Mg2PdF8 [C2/m] / DFT-r2SCAN / rms displacement along one axis at 298 K (Mg): 0.086 Å / rms displacement along one axis at 298 K (Pd): 0.075 Å / rms displacement along one axis at 298 K (F): 0.107 Å
C8H14O12Sr2 [P21/c] / r²SCAN+rVV10 / rms displacement along one axis at 298 K (Sr): 0.102 Å / rms displacement along one axis at 298 K (H): 0.187 Å / rms displacement along one axis at 298 K (C): 0.107 Å / rms displacement along one axis at 298 K (O): 0.140 Å
MgAlO(PO4) [P21/c] / DFT-r2SCAN / rms displacement along one axis at 298 K (Mg): 0.080 Å / rms displacement along one axis at 298 K (Al): 0.070 Å / rms displacement along one axis at 298 K (P): 0.067 Å / rms displacement along one axis at 298 K (O): 0.089 Å
CaCo$_{2}$Si$_{2}$ [No. 139] / DFT-r2SCAN / rms displacement along one axis at 298 K (Ca): 0.075 Å / rms displacement along one axis at 298 K (Co): 0.063 Å / rms displacement along one axis at 298 K (Si): 0.069 Å
Sr-åkermanite (Sr2MgSi2O7) [P-421m] / DFT-r2SCAN / rms displacement along one axis at 298 K (Sr): 0.087 Å / rms displacement along one axis at 298 K (Mg): 0.078 Å / rms displacement along one axis at 298 K (Si): 0.070 Å / rms displacement along one axis at 298 K (O): 0.094 Å
BaSm$_{2}$NiO$_{5}$ [No. 71] / r²SCAN+U / rms displacement along one axis at 298 K (Ba): 0.104 Å / rms displacement along one axis at 298 K (Sm): 0.062 Å / rms displacement along one axis at 298 K (Ni): 0.076 Å / rms displacement along one axis at 298 K (O): 0.091 Å
Rb$_{2}$CdCl$_{2}$F$_{2}$ [No. 139] / r²SCAN+rVV10 / rms displacement along one axis at 298 K (Rb): 0.134 Å / rms displacement along one axis at 298 K (Cd): 0.103 Å / rms displacement along one axis at 298 K (Cl): 0.136 Å / rms displacement along one axis at 298 K (F): 0.142 Å
cubic RbNiF3 [Pm-3m] / r²SCAN+U / rms displacement along one axis at 298 K (Rb): 0.095 Å / rms displacement along one axis at 298 K (Ni): 0.070 Å / rms displacement along one axis at 298 K (F): 0.098 Å